Simulation summary

Task: estimate the HSE06 hybrid DFT result for a defect pair of a missing La atom and La-site Si in A-type La₂O₃ (charge -1, spin 1/2, about C1 symmetry, nucleus: La with 7 O at 2.35 to 2.67 Å, 2.49 Å from the atom with the most spin, mean of 2 alike) (remark: this charge is never the stable one; the isotropic part lacks core polarization).
Answer: principal ¹³⁹La hyperfine coupling of smallest magnitude -26.1 MHz, principal ¹³⁹La hyperfine coupling of second-largest magnitude -30.9 MHz and ¹³⁹La A-tensor principal component (largest in magnitude) -32.4 MHz